[HSE06@PBE] HfGeSi2O8 in Pmmm, +2.4% uniaxial strain along [100]: computed smallest direct gap = 3.441 eV
[WC] KLaTi2O6 in P4/mmm, -1.2% biaxial strain in the (001) plane: computed smallest direct gap = 2.083 eV
[DFT-LDA] ordered W0.25Mo0.75Te2 in No. 44: computed smallest direct gap = 0.940 eV
[HSE06@PBE] HfSiC2 in No. 186, ε_biax = -1.5% in the (0001) plane: computed smallest direct gap = 1.500 eV